Q: What does B3LYP-D4/C-PCM give for the first transition state in the aqueous cleavage of the Sn-N bond of Sn(OH)3-NHSn(OH)3 (a cluster model of the oxidised surface of a nitride of Sn) by F⁻ (3 further explicit waters, etchant at 1 mol/L, a path on which the metal first binds the new group; at this point: Sn-F forms and H transfer)?
A: The Sn-N distance (bond to the leaving group) is 2.191 Å, the magnitude of the imaginary frequency is 84 cm-1, the Sn-F distance (forming bond) is 2.990 Å and the angle between the forming bond and the bond to the leaving group is 93 degrees.

Task: estimate the ωB97X-D3(BJ) result for the gas-phase proton-transfer reaction Sn(NH2)Cl3 + NH3 → Sn(NH2)2Cl2 + HCl.
Answer: Sn-N distance (new bond in the first product) 1.99 Å, Sn-N Mayer bond order (new bond in the first product) 1.08, Hirshfeld charge on the Sn in the first product 0.63 e, H-Cl distance (new bond in the second product) 1.28 Å and H-Cl Mayer bond order (new bond in the second product) 0.99